DFT results

Formula; Space group; System; Method; Surface energy [J/m2]
V3C; Pnma; (010) surface, 16.4 Å film; DFT-PBEsol; 3.46